WC run on Fe2CoNi (P4/mmm) finished: average DOS within approximately ±0.2 eV of the Fermi level = 1.217 states/eV per atom, degree of spin polarisation around EF = -74.33 %, maximum atom-resolved spin moment = 2.734 μB